- Pt4Pd6LiAg (space group I4/mmm): MACE-MPA-0 (machine-learned potential) ΔE<sub>f</sub> -0.1 eV/atom
- tetragonal ScTi<sub>4</sub>Cu (space group P4/mmm, tetragonal): rVV10 ΔE<sub>f</sub> 0.0 eV/atom
- tetragonal LaAuInGe<sub>2</sub> (space group I-4m2, tetragonal): DFT-HSE06 (remark: doubtful: it includes the strain energy of another functional's geometry) ΔE<sub>f</sub> -0.5 eV/atom
- Mg2Zn2SnSiO8 (space group C2/m): DFT (LDA) (remark: doubtful: it includes the strain energy of another functional's geometry) ΔE<sub>f</sub> -2.5 eV/atom
- monoclinic In<sub>2</sub>Ga<sub>2</sub>NAs<sub>3</sub> (space group Cm, monoclinic): DFT-r2SCAN ΔE<sub>f</sub> -0.3 eV/atom
- cubic MgZr<sub>3</sub>N (space group Pm-3m, cubic): LAK ΔE<sub>f</sub> -0.8 eV/atom
- Sr2ZnPAs (space group P21/m): DFT-HSE06 ΔE<sub>f</sub> -1.0 eV/atom
- Hf2PtS4Se2 (space group P3m1): SCAN (remark: doubtful: it includes the strain energy of another functional's geometry) ΔE<sub>f</sub> -1.3 eV/atom